DFT results

crystal & symmetry & system & method & theoretical Eg [eV] \\
\hline
trigonal Mo₂SeTe₃ & P3m1, trigonal & - & PBE+rVV10L & 0.61 \\
hexagonal Be₂YN₂Cl & P6̄m2, hexagonal & cell parameters taken from Be₂ScN₂Cl & HSE06 & 1.63 \\